crystal  symmetry  method  result
thallium zirconium selenide (Tl₂ZrSe₃)  P2₁/m  r2SCAN+rVV10  E_form -1.1 eV per atom
NaFeS2  Pbca  r²SCAN  maximum magnetic moment on an individual atom 3.31 Bohr magnetons; saturation magnetization 0.00 T; FM stabilisation energy against the most favourable competing order -521 meV per magnetic atom